1. alpha-aluminium fluoride, As on the F site: HSE06 distance between As and its nearest neighbor F in the +1 charge state 2.32 angstrom, arsenic displacement from the lattice site in the +1 charge state 1.22 angstrom, distance between As and its nearest neighbor Al in the 0 charge state 2.37 angstrom, arsenic displacement from the lattice site in the 0 charge state 1.03 angstrom, distance between As and its nearest neighbor Al in the -1 charge state 2.29 angstrom, arsenic displacement from the lattice site in the -1 charge state 0.96 angstrom
2. tetragonal magnesium fluoride, As on the F site: DD-RSH-CAM (remark: this charge state isn't settled) distance between As and its nearest neighbor F in the +4 charge state 1.72 angstrom, arsenic displacement from the lattice site in the +4 charge state 1.44 angstrom, distance between As and its nearest neighbor F in the +3 charge state 1.74 angstrom, arsenic displacement from the lattice site in the +3 charge state 1.45 angstrom, distance between As and its nearest neighbor F in the +2 charge state 1.81 angstrom, arsenic displacement from the lattice site in the +2 charge state 1.13 angstrom
3. calcium fluoride (CaF2) (Fm-3m, #225), As on the Ca site: r2SCAN (remark: this charge state isn't settled) distance between As and its nearest neighbor F in the -2 charge state 2.13 angstrom, arsenic displacement from the lattice site in the -2 charge state 1.00 angstrom, distance between As and its nearest neighbor F in the -3 charge state 2.22 angstrom, arsenic displacement from the lattice site in the -3 charge state 1.20 angstrom, distance between As and its nearest neighbor Ca in the -4 charge state 2.71 angstrom, arsenic displacement from the lattice site in the -4 charge state 1.29 angstrom